With PBE+D4, we obtain for In2GaAsP2 [P4mm] (remark: doubtful: it includes the strain energy of another functional's geometry) an energy of mixing from In3AsP2 and Ga3AsP2 in the P4mm structure of 51.05 meV/atom.